| formula | space group | case | theory | remark | result |
|---|---|---|---|---|---|
| Pd₃ScMg₂ | P4/mmm | neutral interstitial H atom, 24-atom supercell | r2SCAN+SOC | - | electronic density of states near the Fermi level (within about 0.4 eV) 0.409 states/eV per atom |
| Al₂BiTiO₆ | R3 | neutral Ti vacancy defect, 40-atom supercell | r2SCAN meta-GGA | - | electronic density of states near the Fermi level (within about 0.4 eV) 0.000 states/eV per atom; net μ_spin per cell 0.000 Bohr magnetons; highest spin magnetic moment among all atomic sites 0.000 Bohr magnetons |
| Fe₂Ti₂Ba₂As₄O | Fmmm | substitutional S on the As site (next to 4 Ti), 1 in every 12 substituted | r2SCAN+SOC | - | electronic density of states near the Fermi level (within about 0.4 eV) 0.612 states/eV per atom |
| TaTiGe | I4/mmm | substitutional Zr on the Ta site, 1 in every 10 substituted | r2SCAN meta-GGA | - | electronic density of states near the Fermi level (within about 0.4 eV) 0.615 states/eV per atom |
| Ti₄BaO₆ | P4/mmm | substitutional Bi on the Ti site (4-fold site), 1 in every 12 substituted | DFT-LDA | - | electronic density of states near the Fermi level (within about 0.4 eV) 0.438 states/eV per atom |
| Ni₂Fe₃Mn | C2/m | - | r2SCAN meta-GGA | - | electronic density of states near the Fermi level (within about 0.4 eV) 0.782 states/eV per atom; spin polarization near E_F -50.67 %; highest spin magnetic moment among all atomic sites 3.117 Bohr magnetons |
| VMoW₂Se₈ | Pmm2 | - | r2SCAN+rVV10 | doubtful: a missing or small moment may come from starting with too little spin, or none | electronic density of states near the Fermi level (within about 0.4 eV) 0.335 states/eV per atom |
| SnAg₆Sb | P4/mmm | - | DFT (PBEsol) | - | electronic density of states near the Fermi level (within about 0.4 eV) 0.278 states/eV per atom |
| Al₄Ga₃CuBa₂ | C222 | substitutional Pb on the Ga site (5-fold site), 1 in every 9 substituted | HSE06 hybrid DFT | - | electronic density of states near the Fermi level (within about 0.4 eV) 0.278 states/eV per atom |
| L12 PdCu3 | Pm-3m | Mo substituting for Pd, 12.5% Mo | HSE06 hybrid DFT | - | electronic density of states near the Fermi level (within about 0.4 eV) 0.333 states/eV per atom |
| AgLa₃Mg₂ | C2/m | substitutional Zr on the La site (next to 4 Ag, 6 La and 4 Mg), 1 in every 12 substituted | DFT (PBEsol) | - | electronic density of states near the Fermi level (within about 0.4 eV) 1.051 states/eV per atom |
| GaAg₂CaS₄ | I4̄2m | substitutional Te on the S site, 1 in every 16 substituted | DFT (PBEsol) | - | electronic density of states near the Fermi level (within about 0.4 eV) 0.222 states/eV per atom |
| AlGaPt₂Sr | I4̄m2 | substitutional Pd on the Pt site, 1 in every 10 substituted | HSE06 hybrid DFT | - | electronic density of states near the Fermi level (within about 0.4 eV) 0.382 states/eV per atom |
| Rh₆MnTa | P4/mmm | - | r2SCAN+rVV10 | - | electronic density of states near the Fermi level (within about 0.4 eV) 0.896 states/eV per atom; spin polarization near E_F 14.31 %; highest spin magnetic moment among all atomic sites 3.860 Bohr magnetons |
| Al₃Pt₄Y₂Ge | P4̄m2 | neutral Al vacancy defect (4-fold site), 30-atom supercell | HSE06 hybrid DFT | - | electronic density of states near the Fermi level (within about 0.4 eV) 0.368 states/eV per atom |
| GaZn₂NiIr₂Zr₃ | Cm | - | HSE06 hybrid DFT | - | electronic density of states near the Fermi level (within about 0.4 eV) 0.515 states/eV per atom |